{"compound": "amorphous In-Ga-Zn-O (In:Ga:Zn = 1:1:4)", "system": "O atom (bonded to 1 Ga and 3 Zn; 2.90 Å from the defect) at interstitial H (charge -1; as a hydroxyl; nearest metals Zn at 2.5 Å, Zn at 2.6 Å, In at 2.7 Å, In at 2.8 Å and Zn at 2.9 Å)", "method": "r2SCAN meta-GGA", "remark": "not checked against measurements; a learned potential made the glass; it may ionize in a larger cell; metals trap two of the electrons, and in HSE06 such forms are almost never as stable as charge +1; without the cell's charged background, about 0.2 eV higher per unit of positive charge; with the core hole its sign may differ", "O 1s XPS binding energy shift (initial-state approximation) referenced to the mean of all O sites in the defect-free film [eV]": -0.20, "initial-state O 1s core-level binding energy shift relative to the same atom in the defect-free structure [eV]": -0.07}
{"compound": "amorphous InGaZnO4 cooled from the melt at 3 K/ps", "system": "O atom (bonded to 1 In, 1 Ga and 2 Zn; 3.17 Å from the defect) at interstitial H (charge -1; as a hydroxyl; nearest metals In at 2.5 Å, Zn at 2.6 Å, In at 2.6 Å, Ga at 2.8 Å and Zn at 2.8 Å)", "method": "r2SCAN meta-GGA", "remark": "not checked against measurements; a learned potential made the glass; it may ionize in a larger cell; metals trap two of the electrons, and in HSE06 such forms are almost never as stable as charge +1; without the cell's charged background, about 0.2 eV higher per unit of positive charge; with the core hole its sign may differ", "O 1s XPS binding energy shift (initial-state approximation) referenced to the mean of all O sites in the defect-free film [eV]": 0.59, "initial-state O 1s core-level binding energy shift relative to the same atom in the defect-free structure [eV]": 0.13}
{"compound": "amorphous oxide of Ga and Zn in the atomic ratio 1:5", "system": "O atom (bonded to 4 Zn; 2.75 Å from the defect) at an O vacancy (charge +2; the missing O was bonded to 4 Zn; nearest metals Zn at 2.3 Å, Zn at 2.7 Å, Zn at 2.8 Å, Zn at 3.4 Å and Zn at 3.7 Å)", "method": "r2SCAN meta-GGA", "remark": "not checked against measurements; a learned potential made the glass; without the cell's charged background, about 0.2 eV higher per unit of positive charge; with the core hole its sign may differ", "O 1s XPS binding energy shift (initial-state approximation) referenced to the mean of all O sites in the defect-free film [eV]": 0.92, "initial-state O 1s core-level binding energy shift relative to the same atom in the defect-free structure [eV]": 0.75}
{"compound": "amorphous In-Ga-Zn-O (In:Ga:Zn = 2:1:2)", "system": "interstitial H (charge -1)", "method": "r2SCAN meta-GGA", "remark": "not checked against measurements; a learned potential made the glass; without the cell's charged background, about 0.2 eV higher per unit of positive charge; with the core hole its sign may differ; some sites aren't minima in HSE06; some sites include a lasting rearrangement of the glass; most sites probably have a lower form", "mean of 16 per-site averages of the initial-state O 1s XPS binding energy shift for oxygen within 4 Å of the defect, with respect to the same atoms in its absence [eV]": -0.09, "minimum over 16 defect sites of the mean initial-state O 1s core-level binding-energy shift of O atoms within 4 Å of the defect, relative to the same atoms without the defect [eV]": -0.21, "O 1s core-level shift ΔEB in the initial-state approximation, averaged over all O within 4 Å of the defect and referenced to those atoms without the defect (highest value among 16 sites) [eV]": 0.06}
{"compound": "amorphous In-Ga oxide (In:Ga = 1:5)", "system": "O atom (bonded to 3 Ga; 2.65 Å from the defect) at an O vacancy holding two H (charge 0; as two H on metals; the missing O was bonded to 3 Ga; nearest metals Ga at 2.0 Å, Ga at 2.0 Å, Ga at 2.5 Å, Ga at 3.2 Å and Ga at 3.6 Å)", "method": "r2SCAN meta-GGA", "remark": "not checked against measurements; a learned potential made the glass; with the core hole its sign may differ", "O 1s XPS binding energy shift (initial-state approximation) referenced to the mean of all O sites in the defect-free film [eV]": -0.12, "initial-state O 1s core-level binding energy shift relative to the same atom in the defect-free structure [eV]": -0.31}
{"compound": "amorphous In-Ga-Zn-O (In:Ga:Zn = 2:1:1)", "system": "O atom (bonded to 2 In and 1 Zn; 3.07 Å from the defect) at an O vacancy (charge +2; the missing O was bonded to 2 In and 1 Ga; nearest metals In at 2.2 Å, Ga at 2.7 Å, Zn at 2.7 Å, In at 2.7 Å and Zn at 3.0 Å)", "method": "r2SCAN meta-GGA", "remark": "not checked against measurements; a learned potential made the glass; without the cell's charged background, about 0.2 eV higher per unit of positive charge; with the core hole its sign may differ", "O 1s XPS binding energy shift (initial-state approximation) referenced to the mean of all O sites in the defect-free film [eV]": -0.22, "initial-state O 1s core-level binding energy shift relative to the same atom in the defect-free structure [eV]": 0.38}
{"compound": "amorphous oxide of In and Ga in the atomic ratio 1:1", "system": "O atom (bonded to 2 In and 1 Ga; to 2 In and 2 Ga without the defect; 3.12 Å from the defect) at interstitial H (charge -1; as H on metal; nearest metals Ga at 1.7 Å, In at 2.0 Å, In at 2.7 Å, Ga at 3.0 Å and In at 3.6 Å)", "method": "r2SCAN meta-GGA", "remark": "not checked against measurements; a learned potential made the glass; usually not the lowest form at this charge; without the cell's charged background, about 0.2 eV higher per unit of positive charge; with the core hole its sign may differ", "O 1s XPS binding energy shift (initial-state approximation) referenced to the mean of all O sites in the defect-free film [eV]": -0.18, "initial-state O 1s core-level binding energy shift relative to the same atom in the defect-free structure [eV]": -0.29}
{"compound": "amorphous In-Ga-Zn-O (In:Ga:Zn = 2:1:3)", "system": "O atom (bonded to 1 Ga and 2 Zn; to 1 Ga and 3 Zn without the defect; 3.01 Å from the defect) at an O vacancy (charge +2; the missing O was bonded to 2 In, 1 Ga and 1 Zn; nearest metals In at 2.4 Å, In at 2.5 Å, Zn at 2.6 Å, Ga at 2.8 Å and Zn at 2.9 Å)", "method": "r2SCAN meta-GGA", "remark": "not checked against measurements; a learned potential made the glass; without the cell's charged background, about 0.2 eV higher per unit of positive charge; with the core hole its sign may differ", "O 1s XPS binding energy shift (initial-state approximation) referenced to the mean of all O sites in the defect-free film [eV]": -0.36, "initial-state O 1s core-level binding energy shift relative to the same atom in the defect-free structure [eV]": -0.14}
{"compound": "amorphous In-Ga-Zn-O (In:Ga:Zn = 1:2:1)", "system": "O atom (bonded to 1 In, 1 Ga and 1 Zn; 2.69 Å from the defect) at an O vacancy holding one H (charge +1; as H on metal; the missing O was bonded to 1 In, 2 Ga and 1 Zn; nearest metals Zn at 1.9 Å, In at 2.0 Å, Ga at 2.4 Å, Ga at 2.9 Å and Ga at 3.2 Å)", "method": "r2SCAN meta-GGA", "remark": "not checked against measurements; a learned potential made the glass; includes a lasting rearrangement of the glass; without the cell's charged background, about 0.2 eV higher per unit of positive charge; with the core hole its sign may differ", "O 1s XPS binding energy shift (initial-state approximation) referenced to the mean of all O sites in the defect-free film [eV]": -0.31, "initial-state O 1s core-level binding energy shift relative to the same atom in the defect-free structure [eV]": -0.01}